First-principles data

Within r2SCAN meta-GGA, Heusler VFe2Al (under biaxial strain of +0.5% in the (001) plane) is found to have a calculated band gap of 0.20 eV.
tetragonal Hf5Te4 in I4/m (under biaxial strain of -0.5% in the (001) plane) was studied in MS0, where its calculated band gap equals 0.00 eV.
Within DD-RSH-CAM, tetragonal calcium dioxide in I4/mmm is found to have a calculated band gap of 7.28 eV.
Within evGW@r²SCAN, monoclinic K2LaSbTe3S in Pm is found to have a calculated band gap of 2.51 eV.